First-principles data

[ωB97M-V without VV10//ωB97X-D3(BJ)] gaseous AsMe2(NEt2), name: (diethylamino)dimethylarsine (remark: not checked against measurements): static electronic polarizability (αxx + αyy + αzz)/3 = 17.5 Å³
[ωB97M-V without VV10//ωB97X-D3(BJ)] gaseous CoCp(vtms), name: (cyclopentadienyl)(vinyltrimethylsilane)cobalt (remark: not checked against measurements): static electronic polarizability (αxx + αyy + αzz)/3 = 25.0 Å³
[ωB97M-V without VV10//ωB97X-D3(BJ)] gaseous Te(NEtMe)2, name: bis(ethylmethylamido)tellurium (remark: not checked against measurements): static electronic polarizability (αxx + αyy + αzz)/3 = 19.8 Å³
[ωB97M-V without VV10//ωB97X-D3(BJ)] gaseous VHEt3, name: triethylhydridovanadium (remark: not checked against measurements): static electronic polarizability (αxx + αyy + αzz)/3 = 18.4 Å³